Calculated properties

According to AM05, As substituting for O (site 3 of 3) in ZrSi2O6 (C2/c) (1 in 24) has a M_tot per cell of 1 μ_B and a maximum site-projected spin moment of 0.657 μ_B. According to HISS, a Sc-for-Ca substitution (Sc_Ca) (site 1 of 2) in orthorhombic Ca3MnN4 (Pmn21) (1 out of 12) has a M_tot per cell of 5 μ_B and a maximum site-projected spin moment of 1.905 μ_B. According to optB86b-vdW, a Co-for-Ru substitution (Co_Ru) in tetragonal RuRhNi2Al4 (P4/mmm) (1 out of 4) (remark: doubtful) has a M_tot per cell of 1.076 μ_B. According to mBEEF, a Cr-for-Ga substitution (Cr_Ga) in zinc-blende GaN (F-43m) (6.25% Cr-doped) has a M_tot per cell of 2.926 μ_B and a maximum site-projected spin moment of 2.790 μ_B.